Formula & Space group & Method & Result \\
\hline
orthorhombic Ni₂TiO₄ & #65 & r²SCAN+U & maximum local magnetic moment 1.67 μ_B; μ_0M_s 0.00 T; E(lowest non-FM order) − E(FM) -92 meV per magnetic atom \\
trigonal Cu₅FeAlRh₅O₁₃ & #156 & r²SCAN+U & formation energy -1.20 eV atom⁻¹ \\
monoclinic Pd₅B & #14 & r²SCAN & net magnetic moment μ 0.00 μB per atom \\
Cr6TcOs & Pm-3 & r²SCAN & volume per atom 12.6 Å³/atom \\